Calculated properties

According to r2SCAN+D3(BJ), F3IMn2 in No. 8 (remark: not the ground state) has a mean atomic volume of 21.5 Å³ per atom.